compound; case; method; remark; O 1s XPS shift due to final-state effects, measured from the substrate's own peak [eV]
ZnO(0001) (wurtzite, hydroxylated, 5.6 bridging OH/nm²); "surface O atom (bonded to H and Zn, and to Sn of the adsorbate; 0.7 Å above the adsorbate-free surface's top heavy atom) beside the adsorbed product of the step O-H* + Sn(OMe)4 → O-Sn(OMe)3* + MeOH, coverage 0.92 per nm²"; r²SCAN ΔSCF on r²SCAN+rVV10 geometries; "its lab check passed, but had no case like this; the slab has an unscreened polarization field; the product may have lower forms"; 1.06